Calculated properties

a test of r2SCAN+U's magnetic order (no splitting calculated) predicts that V3O4 (vanadium oxide) [Fmmm, no. 69] (remark: not an altermagnet) has a HSE06 mean altermagnetic band splitting of 0.000 eV.
a test of r2SCAN+rVV10's magnetic order (no splitting calculated) gives Mn2TeCl2 [Ibam, no. 72] a HSE06 mean altermagnetic band splitting of 0.000 eV.
HSE06 hybrid DFT predicts that Ge2MoO6 [I41md] has a HSE06 mean altermagnetic band splitting of 0.036 eV.
HSE06 hybrid DFT gives FeRuO4 (iron ruthenium oxide) [I4_1md, no. 109] a HSE06 mean altermagnetic band splitting of 0.116 eV.
HSE06 hybrid DFT predicts that K2MnV2O7 [P-421m] has a HSE06 mean altermagnetic band splitting of 0.000 eV.
a study of an altermagnet's splitting in HSE06 (with r2SCAN+U's k-mesh correction) predicts that CuFeO2 (copper iron oxide) [Pna2_1, no. 33] (remark: from a coarse k-mesh) has a HSE06 mean altermagnetic band splitting of 0.014 eV.
HSE06 hybrid DFT gives BiMoO3 [R3c] a HSE06 mean altermagnetic band splitting of 0.034 eV.
HSE06 hybrid DFT predicts that KNiMoO4F [C2/c, no. 15] has a HSE06 mean altermagnetic band splitting of 0.032 eV.
a test of r2SCAN+U's magnetic order (no splitting calculated) gives Ni2O(AsO4) [C2/c, no. 15] (remark: not an altermagnet) a HSE06 mean altermagnetic band splitting of 0.000 eV.
HSE06 hybrid DFT gives CsAg2F5 (cesium silver fluoride) [C2/c, no. 15] a HSE06 mean altermagnetic band splitting of 0.044 eV.
a test of r2SCAN+U's magnetic order (no splitting calculated) gives T′-La4Ni3O8 (remark: not an altermagnet) a HSE06 mean altermagnetic band splitting of 0.000 eV.
HSE06 hybrid DFT predicts that Ba3Mn3O7 (barium manganese oxide) [Cc, no. 9] has a HSE06 mean altermagnetic band splitting of 0.034 eV.
a study of an altermagnet's splitting in HSE06 (with r2SCAN's k-mesh correction) predicts that orthorhombic ErMnO3 (remark: from a coarse k-mesh) has a HSE06 mean altermagnetic band splitting of 0.015 eV.
a test of r2SCAN+U's magnetic order (no splitting calculated) predicts that Mn4Fe4F25 (manganese iron fluoride) [P1, no. 1] has a HSE06 mean altermagnetic band splitting of 0.000 eV.
a test of r2SCAN+rVV10's magnetic order (no splitting calculated) gives Mn2RhH4Br [P-4m2, no. 115] (remark: not an altermagnet) a HSE06 mean altermagnetic band splitting of 0.000 eV.
a test of r2SCAN's magnetic order (no splitting calculated) predicts that Sr2RuO5 (strontium ruthenium oxide) [Pnma, no. 62] (remark: not an altermagnet) has a HSE06 mean altermagnetic band splitting of 0.000 eV.
a test of r2SCAN+U's magnetic order (no splitting calculated) predicts that Mo2O5 (molybdenum oxide) [P-1, no. 2] (remark: not an altermagnet) has a HSE06 mean altermagnetic band splitting of 0.000 eV.
a test of r2SCAN's magnetic order (no splitting calculated) gives InOsO4 [P21/c] (remark: not an altermagnet) a HSE06 mean altermagnetic band splitting of 0.000 eV.
a study of an altermagnet's splitting in HSE06 (with r2SCAN's k-mesh correction) predicts that CaMnO3 (calcium manganese oxide) [Cmcm, no. 63] (remark: from a coarse k-mesh) has a HSE06 mean altermagnetic band splitting of 0.038 eV.
a test of r2SCAN+U's magnetic order (no splitting calculated) predicts that V25O32 (vanadium oxide) [P1, no. 1] (remark: not an altermagnet) has a HSE06 mean altermagnetic band splitting of 0.000 eV.
a test of r2SCAN+U+rVV10's magnetic order (no splitting calculated) gives NaVWI6 (sodium vanadium tungsten iodide) [P4_2/m, no. 84] (remark: not an altermagnet, but too close in energy to one to be ranked) a HSE06 mean altermagnetic band splitting of 0.000 eV.
a test of r2SCAN+U's magnetic order (no splitting calculated) predicts that CrNbO4 (chromium niobium oxide) [I4_1md, no. 109] (remark: not an altermagnet) has a HSE06 mean altermagnetic band splitting of 0.000 eV.
HSE06 hybrid DFT gives BiRuO4 (bismuth ruthenium oxide) [Pna2_1, no. 33] a HSE06 mean altermagnetic band splitting of 0.034 eV.
a test of r2SCAN+U's magnetic order (no splitting calculated) gives LuVO3 (lutetium vanadium oxide) [Pnma, no. 62] (remark: not an altermagnet) a HSE06 mean altermagnetic band splitting of 0.000 eV.